Computed values

Formula & System & Functional & Remark & E$_{seg}$ from bulk β-Ga$_2$O$_3$ [eV] & Change in the conduction-band Schottky barrier with dopant segregation (doped − undoped) [eV] \\
\hline
Pt(110)/β-Ga$_2$O$_3$(100) interface with Si on the Ga site & 1.89×10¹⁴ atoms/cm² & HSE06 & a lone dopant may differ; an idealized interface; the same calculation in r2SCAN failed its lab check on Si and Ge & -1.06 & -0.64 \\